First-principles data

Task: estimate the DFT (r2SCAN) result for the (11-20) surface of Ag4CuIn (space group P3m1) (5.9 Å film).
Answer: work function 4.27 eV

Q: What does HSE12s give for the Ba6CaMg(100) surface (space group I4/mmm, tetragonal) (slab thickness = 12.7 Å)?
A: The work function is 2.47 eV.

Task: estimate the DFT (r2SCAN) result for the LaRh2CoGa4(11-20) surface (space group R-3m, rhombohedral) (slab thickness = 6.2 Å).
Answer: work function 4.09 eV

Q: What does DFT (LDA) give for the (100) surface of CaZn2Si2 (space group I4/mmm) (8.3 Å film)?
A: The work function is 3.92 eV.

Task: estimate the hybrid DFT (HSE06) result for the Mg3Au2Ag2(0001) surface (space group R-3m, rhombohedral) (slab thickness = 6.7 Å) (remark: doubtful).
Answer: work function 3.74 eV

Task: estimate the DFT (r2SCAN) result for the Zr4TiZn5(110) surface (space group P4/mmm, tetragonal) (slab thickness = 6.9 Å).
Answer: work function 4.14 eV

Q: What does DFT-PBEsol give for the (101) surface of Fe3Co2Pd (space group P4/mmm) (10.4 Å film)?
A: The work function is 4.42 eV.

Task: estimate the DFT-PBEsol result for the NiSnSb(0001) surface (space group R-3m, rhombohedral) (slab thickness = 7.0 Å).
Answer: work function 4.35 eV